{"formula": "EI fragmentation CHF2CH2 + e⁻ → [CH2]⁺ + CHF2 + 2e⁻ (gas phase)", "case": "parent molecule: 2,2-difluoroethyl radical", "xc": "r2SCAN-D4//ωB97X-D3(BJ)", "remark": "not checked against measurements", "thermochemical threshold at 0 K [eV]": 14.76}
{"formula": "dissociative electron ionisation of an isolated Zr(OH)4 molecule into Zr(OH)3⁺, neutral OH and 2 outgoing electrons", "xc": "B2GP-PLYP-D3(BJ)//ωB97X-D3(BJ)", "remark": "not checked against measurements", "thermochemical threshold at 0 K [eV]": 11.75}
{"formula": "gas-phase dissociative ionization e⁻ + Al(MeCp)Me → Al(MeCp) + CH3⁺ + 2 e⁻", "xc": "B2GP-PLYP-D3(BJ)//ωB97X-D3(BJ)", "remark": "not checked against measurements", "thermochemical threshold at 0 K [eV]": 10.78}
{"formula": "the gas-phase dissociative ionization e⁻ + SiCl3(dmae) → SiCl2(dmae) + Cl⁺ + 2 e⁻", "case": "dmae: 2-dimethylaminoethoxo", "xc": "r2SCAN-D4//ωB97X-D3(BJ)", "remark": "not checked against measurements", "thermochemical threshold at 0 K [eV]": 17.39}
{"formula": "dissociative electron ionisation of an isolated SiH3(NSi2H6) molecule into SiH3⁺, neutral NSi2H6 and 2 outgoing electrons", "xc": "B2GP-PLYP-D3(BJ)//ωB97X-D3(BJ)", "remark": "not checked against measurements", "thermochemical threshold at 0 K [eV]": 12.72}
{"formula": "H atom elimination from CoH(CO)4 upon gas-phase electron capture to leave the Co(CO)4⁻ anion", "xc": "r2SCAN-D4//ωB97X-D3(BJ)", "remark": "not checked against measurements; the double hybrid and the other functionals disagree", "thermochemical threshold at 0 K [eV]": -0.37}
{"formula": "gas-phase ion-pair formation e⁻ + NHtBu → NtBu⁺ (rearranged) + H⁻ + e⁻", "case": "parent molecule: tert-butylaminyl radical", "xc": "r2SCAN-D4//ωB97X-D3(BJ)", "remark": "not checked against measurements", "thermochemical threshold at 0 K [eV]": 8.80}
{"formula": "fragmentation of gaseous Cu(O2CH)2 into Cu(O2CH) and O2CH⁻ upon electron capture", "xc": "PBE0-D3(BJ)//ωB97X-D3(BJ)", "remark": "not checked against measurements", "thermochemical threshold at 0 K [eV]": 0.22}
{"formula": "gas-phase ion-pair formation e⁻ + TeMe(vinyl) → TeMe⁻ + C2H3⁺ + e⁻", "xc": "B2GP-PLYP-D3(BJ)//ωB97X-D3(BJ)", "remark": "not checked against measurements", "thermochemical threshold at 0 K [eV]": 9.61}
{"formula": "gas-phase dissociative ionization e⁻ + SiH3(vinyl) → SiH2(vinyl) + H⁺ + 2 e⁻", "xc": "B2GP-PLYP-D3(BJ)//ωB97X-D3(BJ)", "remark": "not checked against measurements", "thermochemical threshold at 0 K [eV]": 17.34}
{"formula": "gas-phase dissociative electron attachment e⁻ + Ga(vinyl)2 → Ga(vinyl) + C2H3⁻", "xc": "r2SCAN-D4//ωB97X-D3(BJ)", "remark": "not checked against measurements", "thermochemical threshold at 0 K [eV]": 1.29}
{"formula": "gas-phase dissociative ionization e⁻ + Mo(OMe)4 → Mo(OMe)3 + OCH3⁺ (rearranged) + 2 e⁻", "xc": "B2GP-PLYP-D3(BJ)//ωB97X-D3(BJ)", "remark": "not checked against measurements; a ground state's spin is unsure", "thermochemical threshold at 0 K [eV]": 10.49}